{"formula": "reaction C5F10O(g) + e⁻ → CF3C(O)C(CF3)2⁻(g) + F(g)", "case": "parent molecule: perfluoro(3-methyl-2-butanone)", "xc": "r2SCAN-D4//ωB97X-D3(BJ)", "remark": "not checked against measurements", "thermochemical reaction threshold ΔE(0 K) [eV]": 0.25}
{"formula": "the gas-phase dissociative electron attachment e⁻ + W(OMe) → W⁻ + OCH3", "xc": "r2SCAN-D4//ωB97X-D3(BJ)", "remark": "not checked against measurements; includes a large, rough spin-orbit shift; a ground state's spin is unsure", "thermochemical reaction threshold ΔE(0 K) [eV]": 2.80}
{"formula": "the gas-phase ion-pair formation e⁻ + As(O)H → AsH⁺ + O⁻ + e⁻", "xc": "ωB97M-V//ωB97X-D3(BJ)", "remark": "not checked against measurements", "thermochemical reaction threshold ΔE(0 K) [eV]": 12.52}
{"formula": "the gas-phase dissociative electron attachment e⁻ + WOCl4(SMe2) → WOCl3(SMe2)⁻ + Cl", "xc": "r2SCAN-D4//ωB97X-D3(BJ)", "remark": "not checked against measurements", "thermochemical reaction threshold ΔE(0 K) [eV]": 0.90}